When Br₈GeK₃Tl₃ (R3̄m, No. 166) is calculated with HSE06, the computed bandgap is 3.82 eV.